First-principles data

With r2SCAN+rVV10, we obtain for Y₂SiP in Cmcm a calculated density of 4.40 g/cm3, a formation energy with respect to competing phases of 20 meV per atom, an E_coh per atom of 5.65 eV/atom and a density of states at the Fermi energy of 0.28 per eV per atom. With DFT (r2SCAN), we obtain for ScHf₄TaGe₄ in Pm a calculated density of 11.08 g/cm3, a formation energy with respect to competing phases of 35 meV per atom, an E_coh per atom of 6.02 eV/atom and a density of states at the Fermi energy of 0.62 per eV per atom. With DFT (r2SCAN), we obtain for Rh₇Sn₃H₂ in Cmmm a calculated density of 11.28 g/cm3, a formation energy with respect to competing phases of 28 meV per atom, an E_coh per atom of 4.68 eV/atom and a density of states at the Fermi energy of 0.53 per eV per atom. With DFT (r2SCAN), we obtain for YPt5Al2 in I4/mmm a calculated density of 14.65 g/cm3, a formation energy with respect to competing phases of -45 meV per atom and a density of states at the Fermi energy of 0.20 per eV per atom. Calculations on Y2Ti2O5S2 in I4/mmm with DFT (r2SCAN) yield a calculated density of 4.25 g/cm3, a formation energy with respect to competing phases of -34 meV per atom and an E_coh per atom of 6.63 eV/atom. With DFT (r2SCAN), we obtain for luzonite Ga₃AlAs₄ a calculated density of 4.88 g/cm3, a formation energy with respect to competing phases of 3 meV per atom and an E_coh per atom of 3.44 eV/atom. Calculations on AcSiSe₃ in P2₁/c with DFT (r2SCAN) yield a calculated density of 5.81 g/cm3, a formation energy with respect to competing phases of -84 meV per atom and an E_coh per atom of 4.66 eV/atom. With DFT (r2SCAN), we obtain for CuPN2 in I-42d a calculated density of 5.33 g/cm3, a formation energy with respect to competing phases of 11 meV per atom and an E_coh per atom of 4.48 eV/atom. With DFT (r2SCAN), we obtain for TiB in Cmcm a calculated density of 4.60 g/cm3, a formation energy with respect to competing phases of -14 meV per atom, an E_coh per atom of 6.31 eV/atom and a density of states at the Fermi energy of 0.46 per eV per atom. As measured, TiB (Pnma) has a density of 4.5 g/cm³ and a cohesive energy of 279 kcal/mol (298 K). With DFT (r2SCAN), we obtain for SnSb₃ in R-3m a calculated density of 6.51 g/cm3, a formation energy with respect to competing phases of 18 meV per atom, an E_coh per atom of 2.72 eV/atom and a density of states at the Fermi energy of 0.27 per eV per atom. With r2SCAN+rVV10, we obtain for Cd₄Te₃Se in Pmm2 a calculated density of 5.74 g/cm3, a formation energy with respect to competing phases of 8 meV per atom and an E_coh per atom of 2.49 eV/atom. Calculations on behoite (beryllium dihydroxide) with DFT (r2SCAN) yield a calculated density of 1.96 g/cm3, a formation energy with respect to competing phases of -8 meV per atom and an E_coh per atom of 4.64 eV/atom. Experimentally, it has a density of 1.909 g/cm³ and a cohesive energy of 517.98 kcal/mol (single crystal, atomization enthalpy at 298.15 K). Calculations on FeAsTe in P2₁/c with DFT (r2SCAN) yield a calculated density of 7.98 g/cm3, a formation energy with respect to competing phases of -4 meV per atom and an E_coh per atom of 3.38 eV/atom. In experiments on it, the density is 7.98 g/cm³ (arsenopyrite type, 298 K, X-ray density). Calculations on YIr2P in Pnma with DFT (r2SCAN) yield a calculated density of 12.81 g/cm3, a formation energy with respect to competing phases of 178 meV per atom, an E_coh per atom of 6.35 eV/atom and a density of states at the Fermi energy of 0.71 per eV per atom. With DFT (r2SCAN), we obtain for ScAl₃N₄ in Amm2 a calculated density of 3.31 g/cm3, a formation energy with respect to competing phases of 201 meV per atom and an E_coh per atom of 5.81 eV/atom. Calculations on Ti₃Cu₂ in P4/nmm with DFT (r2SCAN) yield a calculated density of 6.08 g/cm3, a formation energy with respect to competing phases of 13 meV per atom, an E_coh per atom of 4.48 eV/atom and a density of states at the Fermi energy of 0.54 per eV per atom.